{"formula": "orthorhombic CoPS", "sg": "Pca2₁, #29", "xc": "r2SCAN", "refractive index for light polarized along the a axis": 4.087, "refractive index nb (E ∥ b)": 4.070, "index of refraction for c-polarized light": 4.098}
{"formula": "mullite-type Bi₂Ga₄O₉", "case": "hole transport", "xc": "r²SCAN + spin-orbit coupling", "thermoelectric power (TEP) at 900 K with doping of 1e+18 per cubic centimetre [uV/K]": 852, "thermoelectric power (TEP) at 900 K with doping of 1e+19 per cubic centimetre [uV/K]": 654, "thermoelectric power (TEP) at 900 K with doping of 1e+20 per cubic centimetre [uV/K]": 456, "thermoelectric power (TEP) at 900 K with doping of 1e+21 per cubic centimetre [uV/K]": 256}
{"formula": "monoclinic LiCrP₂O₇", "sg": "P2₁, #4", "case": "at 300 K", "xc": "r²SCAN+U", "lattice thermal conductivity (kL) [W/m-K]": 5.9, "lattice thermal conductivity κ_pure of isotopically pure material [W/m-K]": 5.9, "κ_lat (grain size 100 nm) [W/m-K]": 3.6, "phonon thermal diffusivity Dph [mm²/s]": 2.6, "isochoric heat capacity Cv [MJ/(m³ K)]": 2.28, "mode-heat-capacity-weighted average anharmonic linewidth as a percentage of frequency": 1.7}
{"formula": "tetragonal Hf₂Ge", "sg": "I4/mcm, #140", "case": "at 300 K", "xc": "r2SCAN", "phonon frequency below which 50% of the heat is carried [cm-1]": 70, "phonon frequency below which 90% of the heat is carried [cm-1]": 129}